r²SCAN+rVV10 with HSE06 band edges + a hydrogenic model with r²SCAN's band mass run on rhombohedral bismuth(III) telluride, Na interstitial (Na_i) (remark: a lower state may be missing; spin-orbit coupling matters here, and is left out; this method missed its lab check) finished: transition level above valence band (+1/0) = 0.84 eV, transition level below conduction band (+1/0) = 0.00 eV
r²SCAN+rVV10 run on a-Si2N2O bearing 1.7 NH2, 3.4 OH and 3.4 NH nm⁻², after adsorption of 6.8 HF nm⁻², 1.18 nm² slab cell (remark: a rebuilt layer, which a real surface needn't reach; one patch of a glass that a learned potential made; the starting surface has a lower form) finished: mean Bader charge before the modification (lifted surface Si bonded to 2 F of the added atoms) = 3.22 e, mean Bader charge after the modification (lifted surface Si bonded to 2 F of the added atoms) = 3.35 e
HSE06 run on aluminium nitride (AlN), Sc–Ca complex (ScAl–CaAl), charge 0, spin 1/2, about C1 symmetry, nucleus: Al with 4 N at 1.86 to 1.90 Å, 1.9 Å from the atom with the most spin (remark: the isotropic part lacks core polarization) finished: isotropic ²⁷Al hyperfine coupling a = -27.5 MHz, axial ²⁷Al hyperfine coupling b (A∥ = a + 2b) = 0.83 MHz
GGA-PBEsol run on palladium (Pd) [No. 225], Ge_Pd at the 1/2⟨110⟩ edge dislocation, 1/2⟨110⟩(111) slip system, dislocation line along ⟨112⟩, one defect every 9.5 Å along the dislocation (remark: the same calculation in r2SCAN missed its lab check in other metals) finished: binding energy to the dislocation (positive if they attract) = 0.33 eV
r²SCAN+rVV10 on rescaled rev-vdW-DF2 geometries run on S_Ru defect 4.2 Å beneath the Al/Ru-terminated (110) surface of RuAl (remark: the same calculation in rev-vdW-DF2 missed its lab check on pure metals; the slab may have a lower magnetic state) finished: substitution energy (S taken from gaseous H2S minus H2, Ru returned to solid Ru) = 1.56 eV
r²SCAN+rVV10//rev-vdW-DF2 run on Si3H8 adsorbed at 4.0 N(CH3)2 nm⁻² precoverage on the Si-terminated tetragonal WSi2(112) surface, slab cell with a surface area of 1.24 nm² (remark: the same calculation in rev-vdW-DF2 missed its lab check on clean surfaces) finished: adsorption energy (negative if bound) = -0.44 eV, change in adsorption energy from the clean surface (positive if weaker) = 0.08 eV
r²SCAN run on self-trapped holes (a peroxide at charge +2) in amorphous Ga-Zn oxide (Ga:Zn = 1:5), localized within a few Å of a VBM O site, initial d(O–Zn) = 1.90, 1.98, 1.98, 2.01 Å (remark: a learned potential made the glass; not checked against measurements, and a related check on crystals missed; a single hole may be bound too weakly; one site in one model; includes a lasting rearrangement of the glass; the holes would rather be in the valence band) finished: effective correlation energy U = -0.06 eV
PBEsol on HSE06 geometries run on m-hafnium dioxide, Cu–Sc complex (Cu_i–Sc_Hf), charge -1, spin 1/2, about C1 symmetry, nucleus: Hf with 7 O at 2.09 to 2.30 Å and 1 Cu at 2.58 Å, 2.58 Å from the atom with the most spin (remark: this charge is never the stable one) finished: net spin on the atom (in its Voronoi cell) = 0.140 electrons
harmonic transition-state theory on r²SCAN+rVV10//rev-vdW-DF2 run on the reaction Ru(chd)(CO)3* → Ru(chd)(CO)2* + CO* on Ru(10-15) precovered with 5.9 O per nm², 1.69 nm² cell, chd: 1,3-cyclohexadiene (remark: the same calculation in rev-vdW-DF2 missed its lab check on clean surfaces' barriers; the layer rearranges into a higher form than its reference, and a lower one may exist; the search may have missed a lower arrangement of the layer; may be too fast, as any rise to the separated fragments isn't counted) finished: log10 of the reaction probability per collision from the gas (300 °C, if the layer doesn't block it) = 0.0
PW6B95-D3(BJ)//ωB97X-D3(BJ) run on protolysis reaction RhCl3(g) + (CH3)2NNH2(g) → Rh(CH3N(CH3)NH)Cl2(g) + HCl(g) (remark: the same calculation in ωB97M-V missed its lab check on transition metals' reaction enthalpies; a ground state's spin is unsure) finished: reaction enthalpy at 298 K = -107.8 kJ/mol
LAK ΔSCF on r²SCAN geometries run on amorphous Ga-Zn-O with Ga:Zn = 2:1, O atom (neighbours Ga at 1.87 Å (which has 4 O), Ga at 1.89 Å (4 O), Ga at 2.15 Å (5 O)), defect-free quenched configuration #5 (remark: not checked against measurements; a learned potential made the glass) finished: core-level O 1s binding-energy shift (relative to its element's mean in the defect-free film) = -0.11 eV
HISS run on interstitial O near the interface of monoclinic HfO2(001) on amorphous SiO2, 0.1 Å into the monoclinic HfO2 from interface 1, bonded to 1 O at charge +2, bonded to 2 Si at charge -2, Fermi level at the VBM of monoclinic HfO2, against O2 molecules (remark: one site in one model; includes a wider rearrangement of the stack; its depth differs with its charge; not checked against measurements) finished: formation energy (charge -1) = 3.58 eV
PW6B95-D3(BJ)//ωB97X-D3(BJ) run on intermediate of the gas-phase reaction CoCp2 + Si(OCH3)(OSiH3)3 → Co(CH3O)Cp + Si(OSiH3)3(cyclo[CHCHCHCHCH]), doublet, with both the old and the new bonds; second reactant: a molecular model of a methoxy group; surface modeled: silica (remark: not checked against measurements) finished: enthalpy at 298 K relative to the separated reactants = 130.5 kJ/mol
HISS run on interstitial O near the a-SiO2/a-InGaZnO4 interface, 1.8 Å into the amorphous InGaZnO4 from interface 1, bonded to 1 In + 1 Si + 1 Zn at charge +2, bonded to 1 In + 1 Si + 1 Zn at charge -2 (remark: one site in one model; shallow levels aren't counted; includes a wider rearrangement of the stack; the defect moves or rebonds away from this site; its depth differs with its charge) finished: stable charge with the Fermi level at the VBM of amorphous InGaZnO4 = 2 e, stable charge with the Fermi level at the CBM of amorphous InGaZnO4 = -2 e
rev-vdW-DF2 run on Sn_6 on one layer of hexagonal BN (h-BN), lowest-energy isomer identified, without surface reaction (remark: the same calculation in r2SCAN+rVV10 missed its lab check) finished: binding energy per atom against isolated adatoms (positive if bound) = 2.23 eV, energy to detach one atom as an isolated adatom = 3.05 eV, energy to split into adsorbed clusters of 4 and 2 atoms = 3.58 eV, energy to split into adsorbed clusters of 3 and 3 atoms = 4.25 eV
RPBE run on nickel trialuminide (NiAl3) [No. 62], Fe3C-type structure (c < a < b), (110)[001] shear, other stress components relaxed (remark: not checked against measurements; the crystal gives way abruptly) finished: engineering shear strain at the peak stress = 13.6 %